Computed values

ScPd5S (P4/mmm), neutral S vacancy, 28-atom cell
functional: r2SCAN
average outward breathing displacement of the defect's nearest neighbours: -0.029 Å
max. displacement of host atoms: 0.054 Å

K₂SrSnBr₆ (R3), neutral missing Br atom (site 2 of 2), 30-atom cell
functional: HSE06
average outward breathing displacement of the defect's nearest neighbours: 0.014 Å
max. displacement of host atoms: 0.478 Å

In₂Ga₃Al₂Sb₇ (Imm2), neutral missing Ga atom (site 1 of 3), 28-atom cell
functional: r2SCAN
average outward breathing displacement of the defect's nearest neighbours: -0.296 Å
max. displacement of host atoms: 0.335 Å

LaThPt₄Si₄ (C2/m), neutral antisite Pt on the Si sublattice (site 2 of 2), 30-atom cell
functional: r2SCAN
average outward breathing displacement of the defect's nearest neighbours: 0.195 Å
max. displacement of host atoms: 0.244 Å

In2SnGeTe4 (P2/m), neutral Ge vacancy, 32-atom cell
functional: r2SCAN
average outward breathing displacement of the defect's nearest neighbours: 0.105 Å
max. displacement of host atoms: 0.156 Å

Sc₂MoAl₃ (R-3m), neutral missing Sc atom, 24-atom cell
functional: r2SCAN
average outward breathing displacement of the defect's nearest neighbours: -0.003 Å
max. displacement of host atoms: 0.119 Å

La₄BiTe₇ (P-4m2), neutral missing Te atom (site 5 of 5), 24-atom cell
functional: r2SCAN
average outward breathing displacement of the defect's nearest neighbours: 0.044 Å
max. displacement of host atoms: 0.142 Å

HgZn₇SeTe₇ (Pm), neutral antisite Hg on the Zn sublattice (site 2 of 7), 32-atom cell
functional: r2SCAN
average outward breathing displacement of the defect's nearest neighbours: 0.134 Å
max. displacement of host atoms: 0.184 Å

MgCdSTe (I2₁2₁2₁), neutral missing Mg atom, 32-atom cell
functional: r2SCAN
average outward breathing displacement of the defect's nearest neighbours: -0.126 Å
max. displacement of host atoms: 0.272 Å

Mg₂Cd₄SeTe₅ (Pmm2), neutral missing Te atom (site 3 of 5), 24-atom cell
functional: r2SCAN
average outward breathing displacement of the defect's nearest neighbours: -0.123 Å
max. displacement of host atoms: 0.995 Å

CoZnSnO4 (Imma), neutral Sn-on-Co antisite, 28-atom cell
functional: r2SCAN
average outward breathing displacement of the defect's nearest neighbours: -0.031 Å
max. displacement of host atoms: 0.108 Å

Sn₅Ge₃Si₄ (Pm), neutral antisite Si on the Sn sublattice (site 5 of 5), 24-atom cell
functional: r2SCAN
average outward breathing displacement of the defect's nearest neighbours: -0.152 Å
max. displacement of host atoms: 0.183 Å

Ag₇Sn (Fm-3m), neutral missing Ag atom (next to 10 Ag and 2 Sn), 32-atom cell
functional: r2SCAN
average outward breathing displacement of the defect's nearest neighbours: -0.037 Å
max. displacement of host atoms: 0.094 Å

In₃Ga₂Al₃As₈ (P222), neutral missing In atom (site 2 of 3), 32-atom cell
functional: r2SCAN
average outward breathing displacement of the defect's nearest neighbours: -0.226 Å
max. displacement of host atoms: 0.226 Å

Ga₈TeSe₅S₂ (P1), neutral antisite Te on the Ga sublattice (site 6 of 8), 32-atom cell
functional: r²SCAN+D3(BJ)
average outward breathing displacement of the defect's nearest neighbours: 0.271 Å
max. displacement of host atoms: 0.777 Å

TiGaF5 (C2/c), neutral F vacancy (site 3 of 3), 28-atom cell
functional: PBEsol
average outward breathing displacement of the defect's nearest neighbours: 0.316 Å
max. displacement of host atoms: 0.840 Å

LaPd₇ (Fm-3m), neutral missing La atom, 32-atom cell
functional: r2SCAN
average outward breathing displacement of the defect's nearest neighbours: -0.125 Å
max. displacement of host atoms: 0.125 Å

Ga4AsSb3 (P-4m2), neutral As vacancy, 32-atom cell
functional: r2SCAN
average outward breathing displacement of the defect's nearest neighbours: -0.341 Å
max. displacement of host atoms: 0.551 Å

Fe₅Ni₃B₄ (Amm2), neutral antisite Fe on the Ni sublattice (next to 4 B, 5 Fe and 6 Ni), 36-atom cell
functional: r2SCAN
average outward breathing displacement of the defect's nearest neighbours: 0.004 Å
max. displacement of host atoms: 0.030 Å

ScHfIrRh (F-43m), neutral missing Rh atom, 32-atom cell
functional: r2SCAN
average outward breathing displacement of the defect's nearest neighbours: -0.048 Å
max. displacement of host atoms: 0.059 Å

CrFeCo₂ (P4/mmm), neutral missing Cr atom, 32-atom cell
functional: r2SCAN
remark: doubtful: the run may have ended in a false, metastable or unconverged electronic or spin state
average outward breathing displacement of the defect's nearest neighbours: -0.098 Å
max. displacement of host atoms: 0.250 Å

CuNi₂TeO₆ (R3), neutral antisite Ni on the Te sublattice, 40-atom cell
functional: r2SCAN
remark: doubtful
average outward breathing displacement of the defect's nearest neighbours: -0.008 Å
max. displacement of host atoms: 0.175 Å

PdAu (Pmma), neutral antisite Pd on the Au sublattice, 32-atom cell
functional: r2SCAN
average outward breathing displacement of the defect's nearest neighbours: -0.017 Å
max. displacement of host atoms: 0.028 Å

TiAg₃Zn₁₂ (P4/mmm), neutral antisite Ti on the Zn sublattice (site 5 of 5), 32-atom cell
functional: r2SCAN
average outward breathing displacement of the defect's nearest neighbours: 0.023 Å
max. displacement of host atoms: 0.083 Å